Compound, Space group, Case, Theory, Result
Al4Hf2La, #139, -, r2SCAN meta-GGA, "near-Fermi-level density of states (DOS, window half-width ≈ 0.2 eV) 0.842 states/eV per atom"
Ir3Nb, #221, +3% axial strain in the [111] direction, DFT (PBEsol), "near-Fermi-level density of states (DOS, window half-width ≈ 0.2 eV) 0.413 states/eV per atom; Fermi velocity averaged over the Fermi surface 5.930 10⁵ m/s; ΔE vs. the undeformed cell 24.69 meV per atom; uniaxial normal stress (compression negative) 17.57 GPa"